compound & case & functional & remark & result \\
\hline
pseudomorphic Al0.25Ga0.75N on GaN(0001) & N atom (bonded to 1 Al at 1.90 Å and 3 Ga at 1.94 to 1.97 Å; 3.2 Å from the defect's centre; 1.6 Å into the Al0.25Ga0.75N from the interface at the N face (000-1) of GaN) at an N vacancy (charge +1; 1.6 Å into the Al0.25Ga0.75N from the interface at the N face (000-1) of GaN) in a stack & HSE06 ΔSCF & atoms' shifts narrowly missed their lab check; one small model of the interface; the alloy is an ordered stand-in & N 1s core-level shift (CLS) referenced to the same atom in the defect-free cell 0.42 eV \\
rhombohedral perovskite lanthanum aluminum oxide & vacancy–nitrogen defect pair (V$_{O}$–N$_{O}$), charge +1, atom: N with 2 Al at 1.86 to 1.95 Å and 4 La at 2.56 to 2.75 Å, part of the defect & PBEsol ΔSCF on r2SCAN geometries & such values missed their lab check & N 1s BE shift referenced to the nitrogen-on-oxygen defect with charge -1 0.56 eV \\
a-InGaZnO$_4$ (6.9 OH/nm²) & N atom (bonded to 2 C and In, and to Ga of the surface; one of 2 alike) of intact adsorbed In(NMe2)3, areal coverage of 0.86 per square nanometer & HSE06 ΔSCF on r2SCAN+rVV10 geometries & not checked against measurements; one small patch, and a learned potential made the glass; the surface is metastable, as it has a lower form & core-level N 1s binding-energy shift (relative to N bonded to 2 C and In in gaseous In(NMe2)3) 0.75 eV \\
wurtzite aluminum nitride & germanium–boron defect pair (Ge$_{Al}$–B$_{Al}$), charge +1, atom: N with 1 B at 1.78 Å, 1 Ge at 1.91 Å and 2 Al at 1.96 Å, 1.8 Å from the defect & r2SCAN ΔSCF & such values missed their lab check & N 1s binding energy shift with respect to the pristine bulk 1.29 eV; initial-state contribution to the N 1s core-level shift relative to the perfect crystal 1.66 eV; ΔE$_B$(N 1s) due to final-state effects (vs. the pristine host) -0.37 eV \\
adsorbate-free Ti(0001) & N atom (in NH2; bonded to 2 H, and to 3 Ti of the surface) of the adsorbed product of the step NH3 → NH2* + H* (NH3 dissociates at a bond to H), areal coverage of 0.84 per square nanometer & PBEsol ΔSCF on r2SCAN+rVV10 geometries & not checked against measurements; the product may have lower forms & E$_B$(N 1s) + Φ(adsorbate-free surface) − E$_B$(N 1s of N bonded to 3 H in gas-phase NH$_3$) -2.49 eV \\
pristine C54 TiSi$_2$(001) & N atom (bonded to H, C and Si) of intact adsorbed SiH2(NHtBu)2, areal coverage of 0.64 per square nanometer & PBEsol ΔSCF on r2SCAN+rVV10 geometries & not checked against measurements; the thin slab distorts; the surface is metastable, as it has a lower form; at best metastable, as a reacted form is lower & core-level N 1s binding-energy shift (relative to N bonded to H, C and Si in gaseous SiH2(NHtBu)2, after adding the adsorbate-free surface's work function) -1.15 eV \\
hexagonal boron nitride & vacancy–silicon defect pair (V$_{N}$–Si$_{B}$), at the measured lattice, charge -2, atom: N with 2 B at 1.42 Å and 1 Si at 1.96 Å, 2.0 Å from the defect & PBEsol ΔSCF on r2SCAN geometries & such values missed their lab check & N 1s binding energy shift with respect to the pristine bulk -3.00 eV \\
Al$_2$SiO$_5$ on (0001) GaN & N atom (bonded to 4 Ga at 1.89 to 2.04 Å; 1.9 Å from the defect's centre; 1.5 Å into the GaN from the interface at the Ga face (0001) of GaN) at a Ga dangling bond (backed by three N) (charge +1; 1.2 Å into the GaN from the interface at the Ga face (0001) of GaN) in a stack & PBEsol ΔSCF on HSE06 geometries & atoms' shifts narrowly missed their lab check; one small model of the interface & N 1s BE shift (reference: mean line position inside defect-free GaN) 0.95 eV; initial-state N 1s CLS vs. the mean line of the defect-free GaN interior 0.94 eV; N 1s CLS, final-state term (zero at the mean line inside defect-free GaN) 0.01 eV \\
β-Si$_3$N$_4$ (0001) facet functionalized with NH$_2$ at 6.0/nm² and NH at 6.0/nm² & N atom (in C8H20N3W; bonded to C and W; one of 2 alike) of the adsorbed product of the step N-W(NtBu)2(NMe2)* + NH3 → N-W(NtBu)2(NH2)* + HNMe2 (earlier: W(NtBu)2(NMe2)2 binds at N-H and loses NMe2 as HNMe2), areal coverage of 0.67 per square nanometer & PBEsol ΔSCF on r2SCAN+rVV10 geometries & not checked against measurements; the product may have lower forms & core-level N 1s binding-energy shift (relative to N bonded to C and W in gaseous W(NtBu)2(NMe2)2) -0.96 eV \\
clean m-ZrO$_2$($\bar{1}$11) & N atom (bonded to 2 H and N, and to Zr of the surface) of intact adsorbed N2H4, areal coverage of 0.75 per square nanometer & PBEsol ΔSCF on r2SCAN+rVV10 geometries & not checked against measurements & ΔBE(N 1s) vs. N bonded to 2 H and N in N$_2$H$_4$(g) 0.80 eV \\
hydroxylated m-HfO$_2$(001) at a bridging OH coverage of 7.6 nm⁻² & N atom (in C11H24N3Zr; bonded to H, 2 C and Zr; donating an H bond to O) of reacted ZrCp(NMe2)3 (turned into C11H24N3Zr (with H from the slab, on Hf and O)), areal coverage of 0.95 per square nanometer & HSE06 ΔSCF on r2SCAN+rVV10 geometries & not checked against measurements; other products may be lower & N 1s chemical shift relative to N bonded to 2 C and Zr in gaseous cyclopentadienyltris(dimethylamido)zirconium, averaged over 3 such atoms 2.42 eV \\
adsorbate-free Rh(111) & N atom (in C8H24N4Ta; bonded to 2 C and Ta, and to Rh of the surface; one of 2 alike) of reacted Ta(NMe2)5 (split into C8H24N4Ta (on Rh) and C2H6N (on Rh)), areal coverage of 1.01 per square nanometer & r2SCAN ΔSCF on r2SCAN+rVV10 geometries & not checked against measurements; other products may be lower & core-level N 1s binding-energy shift (relative to N bonded to 2 C and Ta in gaseous Ta(NMe2)5, a mean over 5 such atoms, after adding the adsorbate-free surface's work function) 0.64 eV; initial-state part of the N 1s shift (relative to N bonded to 2 C and Ta in gaseous Ta(NMe2)5, a mean over 5 such atoms, after adding the adsorbate-free surface's work function) 2.97 eV; final-state (screening) part of the N 1s shift (relative to N bonded to 2 C and Ta in gaseous Ta(NMe2)5, a mean over 5 such atoms, after adding the adsorbate-free surface's work function) -2.33 eV \\
Si$_3$N$_4$/GaN system (polar GaN orientations) & N atom (bonded to 4 Si at 1.75 to 1.93 Å; 2.1 Å from the defect's centre; 4.2 Å into the amorphous Si3N4 from the interface at the N face (000-1) of GaN) at an N vacancy (charge +1; 4.0 Å into the amorphous Si3N4 from the interface at the N face (000-1) of GaN) in a stack & PBEsol ΔSCF on HSE06 geometries & atoms' shifts narrowly missed their lab check; one small model of the interface & N 1s core-level shift (CLS) referenced to the same atom in the defect-free cell 1.75 eV; initial-state component of the N 1s CLS vs. the same atom in the defect-free cell 2.09 eV; screening part of the defect-induced N 1s core-level shift (same atom, with vs. without the defect) -0.34 eV \\
clean (100) facet of the cubic polymorph of TaN (distorted structure) & N atom (bonded to 3 C, and to Ta of the surface) of intact adsorbed NMe3, areal coverage of 0.65 per square nanometer & r2SCAN ΔSCF on r2SCAN+rVV10 geometries & not checked against measurements; the thin slab distorts; the surface is metastable, as it has a lower form; the slab is probably too thin, so it may be 0.4 eV off; the hole is probably overscreened in this small cell & core-level N 1s binding-energy shift (relative to N bonded to 3 C in gaseous NMe3, after adding the adsorbate-free surface's work function) 0.06 eV; final-state (screening) part of the N 1s shift (relative to N bonded to 3 C in gaseous NMe3, after adding the adsorbate-free surface's work function) -2.36 eV \\
gaseous methylhydrazine (MeNHNH2) & N atom (bonded to 2 H and N), molecule in vacuo & all-electron r2SCAN ΔSCF on r2SCAN+rVV10 geometries & - & N 1s core-level shift with respect to N bound to 3 H atoms in gaseous NH$_3$ 0.17 eV \\
Si$_3$N$_4$-on-silicon system with (001) substrate orientation & N atom (bonded to 2 Si at 1.66 to 1.67 Å with an angle of 128°; 2.5 Å from the defect's centre; 0.3 Å into the amorphous Si3N4 from the interface) at interstitial H (charge -1; 0.8 Å into the Si from the interface) in a stack & r2SCAN ΔSCF on HSE06 geometries & atoms' shifts narrowly missed their lab check; one small model of the interface & N 1s BE shift (reference: mean peak position inside the amorphous Si$_3$N$_4$, defect absent) -2.45 eV \\
SiO2 on Si3N4 & N atom (bonded to 3 Si at 1.73 to 1.85 Å; 2.6 Å from the defect's centre; 1.1 Å into the amorphous Si3N4 from the interface) at an O vacancy (charge 0; 0.4 Å into the amorphous SiO2 from the interface) in a stack & PBEsol ΔSCF on HSE06 geometries & atoms' shifts narrowly missed their lab check; one small model of the interface & N 1s core-level shift (CLS) referenced to the same atom in the defect-free cell -0.05 eV; initial-state component of the N 1s CLS vs. the same atom in the defect-free cell 0.19 eV; screening part of the defect-induced N 1s core-level shift (same atom, with vs. without the defect) -0.24 eV \\
adsorbate-free Ta(110) & N atom (in N2; bonded to N, and to 3 Ta of the surface; one of 2 alike) of reacted N2O (split into N2 (on Ta) and O (on Ta)), areal coverage of 0.81 per square nanometer & r2SCAN ΔSCF on r2SCAN+rVV10 geometries & not checked against measurements; other products may be lower & N 1s XPS BE shift (ref. N bonded to N in N$_2$O gas, adsorbate-free surface WF added) -5.55 eV; initial-state term of ΔE$_B$(N 1s) relative to N bonded to N in gaseous N$_2$O (adsorbate-free work function φ added to the surface E$_B$) -0.42 eV; screening contribution to the N 1s binding energy shift vs. N bonded to N in gaseous N$_2$O (adsorbate-free surface work function added) -5.13 eV \\
clean InP(110) surface & N atom (in C6H18N3Ti; bonded to 2 C and Ti, and to In of the surface) of the adsorbed product of the step Ti(NMe2)4 → Ti(NMe2)3* + NMe2*, areal coverage of 0.68 per square nanometer & r2SCAN ΔSCF on r2SCAN+rVV10 geometries & not checked against measurements; the product may have lower forms & N 1s BE shift (ref. N bonded to 2 C and Ti in TDMAT gas) 0.62 eV; initial-state part of the N 1s shift (relative to N bonded to 2 C and Ti in gaseous Ti(NMe2)4) 2.27 eV; final-state (screening) part of the N 1s shift (relative to N bonded to 2 C and Ti in gaseous Ti(NMe2)4) -1.65 eV \\
Si4O5N2 on Si(001) & N atom (bonded to 3 Si at 1.74 to 1.82 Å; 3.5 Å from the defect's centre; 1.9 Å into the amorphous Si4O5N2 from the interface) at a Si dangling bond (backed by three Si, a centre of the Pb family) with P in place of the Si (charge 0; 0.9 Å into the Si from the interface) in a stack & r2SCAN ΔSCF on HSE06 geometries & atoms' shifts narrowly missed their lab check; one small model of the interface & N 1s BE shift (reference: mean peak position inside the amorphous Si$_4$O$_5$N$_2$, defect absent) 0.07 eV \\
(101)-oriented α-cristobalite SiO$_2$ with a single-silanol surface concentration of 4.9 × 10¹⁴ cm⁻² & N atom (in ClH2NOV; bonded to 2 H and V; donating an H bond to O) of the adsorbed product of the step O-VOCl2* + NH3 → O-VOCl(NH2)* + HCl (earlier: VOCl3 binds at O-H and loses Cl as HCl), areal coverage of 0.61 per square nanometer & PBEsol ΔSCF on r2SCAN+rVV10 geometries & not checked against measurements; the product may have lower forms & N 1s core-level shift with respect to N bound to 3 H atoms in gaseous NH$_3$ -1.36 eV \\
(111)-oriented TiN with one NH on every N site of the next growth layer & N atom (in C7H13N2Ti; bonded to 2 C and Ti; accepting an H bond from N) of the adsorbed product of the step N-Ti(C5H5)(NMe2)2* + NH3 → N-Ti(C5H5)(NH2)(NMe2)* + HNMe2 (earlier: TiCp(NMe2)3 binds at N-H and loses NMe2 as HNMe2), areal coverage of 1.08 per square nanometer & PBEsol ΔSCF on r2SCAN+rVV10 geometries & not checked against measurements; an idealized termination; the product may have lower forms; the hole is probably overscreened in this small cell & core-level N 1s binding-energy shift (relative to N bonded to 2 C and Ti in gaseous TiCp(NMe2)3, after adding the adsorbate-free surface's work function) -1.88 eV \\
adsorbate-free Ru(0001) & N atom (bonded to 2 C and Zr) of intact adsorbed Zr(NEtMe)4, areal coverage of 0.63 per square nanometer & r2SCAN ΔSCF on r2SCAN+rVV10 geometries & not checked against measurements; the hole is probably overscreened in this small cell; a charge-transfer final state, so the main line may lie higher & core-level N 1s binding-energy shift (relative to N bonded to 2 C and Zr in gaseous Zr(NEtMe)4, after adding the adsorbate-free surface's work function) 0.17 eV; final-state (screening) part of the N 1s shift (relative to N bonded to 2 C and Zr in gaseous Zr(NEtMe)4, after adding the adsorbate-free surface's work function) -1.58 eV \\
bare anatase TiO2(101) & N atom (bonded to 2 C and Si) of intact adsorbed SiH3(NiPr2), coverage 0.86 per nm² & r2SCAN ΔSCF on r2SCAN+rVV10 geometries & not checked against measurements & N 1s CLS (reference: N bonded to 2 C and Si in SiH$_3$(NiPr$_2$) gas) -0.13 eV; initial-state effect on the N 1s BE shift relative to the N atom bonded to 2 C and Si in SiH$_3$(NiPr$_2$) vapor 0.93 eV; final-state part of the N 1s binding-energy shift vs. N bonded to 2 C and Si in gas-phase SiH$_3$(NiPr$_2$) -1.06 eV \\
adsorbate-free Al(111) & N atom (bonded to 2 C and Hf, and to Al of the surface; one of 2 alike) of intact adsorbed Hf(NEtMe)4, areal coverage of 0.69 per square nanometer & RPBE ΔSCF on r2SCAN+rVV10 geometries & not checked against measurements & core-level N 1s binding-energy shift (relative to N bonded to 2 C and Hf in gaseous Hf(NEtMe)4, after adding the adsorbate-free surface's work function) -0.03 eV \\
SiO$_2$ on (1$\bar{1}$00) GaN & N atom (bonded to 1 Si at 1.76 Å and 3 Ga at 1.92 to 2.02 Å; 2.0 Å from the defect's centre; 0.9 Å into the GaN from the interface) at a Ga dangling bond (backed by three N) (charge 0; spin moment 1 μB; 0.6 Å into the GaN from the interface) in a stack & PBEsol ΔSCF on HSE06 geometries & atoms' shifts narrowly missed their lab check; one small model of the interface; the mean of any spin-split line & N 1s BE shift (reference: mean line position inside defect-free GaN) -0.08 eV \\